Simulation summary

Within r2SCAN with HSE06 band edges, a Re dopant on a Hf site (Re_Hf) in m-hafnium dioxide (in the growth that favours it most, with chemical potentials relative to the elements of 0 eV for Re and -6.48 eV for Hf) (remark: not checked against measurements) is found to have a defect formation energy at the valence band maximum (q = -3) of 15.55 eV and a defect formation energy at mid-gap of 1.27 eV.
Interstitial Fe in beta-MoSi2 in P6222 (in the growth that favours it most, with chemical potentials relative to the elements of -0.13 eV for Fe) was studied in r2SCAN with HSE06 band edges (remark: an unsure finite-size correction; a lower state may be missing; not checked against measurements), where its defect formation energy at the valence band maximum (q = -1) equals 3.98 eV, its defect formation energy at the valence band maximum (q = -2) equals 4.09 eV and its defect formation energy at mid-gap equals 3.55 eV.
Within r2SCAN with HSE06 band edges, a W dopant on an In site (W_In) in bixbyite indium sesquioxide (on the 24d site with 6 O neighbours at a mean 2.19 Å, in the growth that favours it most, with chemical potentials relative to the elements of -0.2 eV for W and -0.02 eV for In) (remark: a lower state may be missing; not checked against measurements) is found to have a defect formation energy at the valence band maximum (q = +3) of -7.71 eV and a defect formation energy at mid-gap of -3.80 eV.
Within r2SCAN with HSE06 band edges, a Si dopant on an O site (Si_O) in cubic yttrium(III) oxide in Ia3̄ (in the growth that favours it most, with chemical potentials relative to the elements of -0.2 eV for Si and -5.38 eV for O) (remark: not checked against measurements) is found to have a defect formation energy at the valence band maximum (q = +3) of -6.83 eV, a defect formation energy at the valence band maximum (q = +1) of 0.55 eV, a defect formation energy at the valence band maximum (q = 0) of 3.93 eV, a defect formation energy at the valence band maximum (q = -1) of 8.74 eV and a defect formation energy at the valence band maximum (q = -2) of 13.54 eV.
Within r2SCAN with HSE06 band edges, Co on Al's site in alpha-Al2O3 in R-3c (in the growth that favours it most, with chemical potentials relative to the elements of -1.77 eV for Co and -6.62 eV for Al) (remark: the defect may not keep this charge in a larger cell; an unsure finite-size correction; not checked against measurements) is found to have a defect formation energy at the valence band maximum (q = +3) of -1.67 eV.
A Sc dopant on a Mg site (Sc_Mg) in magnesium monoxide (MgO) (in the growth that favours it most, with chemical potentials relative to the elements of -0.74 eV for Sc and 0 eV for Mg) was studied in r2SCAN with HSE06 band edges (remark: not checked against measurements), where its defect formation energy at the valence band maximum (q = +1) equals -4.20 eV and its defect formation energy at mid-gap equals -0.93 eV.
Within r2SCAN with HSE06 band edges, an interstitial K atom (Kᵢ) in monoclinic zirconium oxide in P2₁/c (in the growth that favours it most, with chemical potentials relative to the elements of -0.01 eV for K) (remark: a lower state may be missing; not checked against measurements) is found to have a defect formation energy at the valence band maximum (q = +1) of 1.10 eV and a defect formation energy at mid-gap of 3.70 eV.
Within r2SCAN with HSE06 band edges, a Ti dopant on a Ge site (Ti_Ge) in argutite (germanium oxide) (in the growth that favours it most, with chemical potentials relative to the elements of -4.55 eV for Ti and 0 eV for Ge) (remark: not checked against measurements) is found to have a defect formation energy at the valence band maximum (q = 0) of 0.39 eV, a defect formation energy at the valence band maximum (q = -1) of 4.38 eV and a defect formation energy at mid-gap of 0.39 eV.
Within r2SCAN with HSE06 band edges + a hydrogenic model with r2SCAN's band mass, interstitial Na in tetragonal BaTiO3 in P4mm (in the growth that favours it most, with chemical potentials relative to the elements of 0 eV for Na) (remark: the perfect host is probably unstable at 0 K; a lower state may be missing; not checked against measurements) is found to have a defect formation energy at the valence band maximum (q = 0) of 3.07 eV.
A F dopant on a N site (F_N) in monoclinic YAl₃N₄ in Cm (an ordered alloy, on the 2a site with 4 Al neighbours at a mean 2.02 Å, in the growth that favours it most, with chemical potentials relative to the elements of -5.65 eV for F and -2.89 eV for N) was studied in r2SCAN with HSE06 band edges (remark: the host itself is unstable; the chemical potentials are unsure; not checked against measurements), where its defect formation energy at the valence band maximum (q = +2) equals -3.85 eV and its defect formation energy at mid-gap equals -0.14 eV.
Within r2SCAN+rVV10 with HSE06 band edges, an interstitial As atom (Asᵢ) in aluminium antimonide (AlSb) (in the growth that favours it most, with chemical potentials relative to the elements of -0.74 eV for As) (remark: a lower state may be missing; not checked against measurements) is found to have a defect formation energy at the valence band maximum (q = +1) of 2.75 eV, a defect formation energy at the valence band maximum (q = 0) of 3.41 eV, a defect formation energy at the valence band maximum (q = -1) of 4.18 eV, a defect formation energy at the valence band maximum (q = -2) of 6.91 eV and a defect formation energy at mid-gap of 3.31 eV.
An Ag dopant on a Cd site (Ag_Cd) in wurtzite cadmium(II) selenide (in the growth that favours it most, with chemical potentials relative to the elements of -0.16 eV for Ag and -1.4 eV for Cd) was studied in r2SCAN+rVV10 with HSE06 band edges (remark: not checked against measurements), where its defect formation energy at the valence band maximum (q = -1) equals 1.50 eV and its defect formation energy at mid-gap equals 0.71 eV.